crystal & space group & method & remark & energy of mixing from SrI2 and CaI2 in the P-62m structure [meV/atom] \\
\hline
Sr2CaI6 & P-62m & DFT (r2SCAN) & doubtful: the cell and its end members may not have kept one structure & -8.045 \\